At the PET-OMat-S+D3(BJ) (machine-learned potential) level, a sheet of MnBi2Te4 (space group R-3m) (2 layers) shows a cleavage energy E<sub>cl</sub> of 0.41 J m⁻². According to GGA-PBE, Ta<sub>2</sub>VB<sub>6</sub> (space group R-3m) has a V/N of 8.8 A^3/atom. At the r²SCAN level, V substituting for Ti in TiTaCN (space group R3m) (1 in 13) shows a cell parameter a of 3.081 Å, a c of 15.14 Å, a ⟨d⟩ from the doped site to its 6 NNs of 2.167 Å and a change in average atomic volume of -0.253 %. According to DFT-LDA, Si substituting for Al (next to 1 Cu and 3 Ru) in RuCuAl4 (space group R-3m) (1 in 16) has a cell parameter a of 3.980 Å, a c of 20.48 Å, a ⟨d⟩ from the doped site to its 4 NNs of 2.350 Å and a change in average atomic volume of -1.640 %. At the GGA-PBEsol level, ordered AlAs<sub>0.25</sub>Sb<sub>0.75</sub> (space group I-42m) shows a computed largest energy gap near the Fermi level of 0.981 eV and a computed HOMO-LUMO gap of 0.981 eV. According to GGA-PBEsol, NiAl<sub>3</sub> (space group C2/m) has a V/N of 13.9 A^3/atom. At the GGA-PBEsol level, tetragonal HfO<sub>2</sub> (1 0 0) (7.2 Å film) (remark: doubtful: it includes the strain energy of another functional's geometry) shows a surface energy per unit area of 1.15 J m⁻². At the HSE level, an ultrathin sheet of Tl<sub>5</sub>InI<sub>6</sub> (remark: doubtful) shows an EA of 2.30 eV.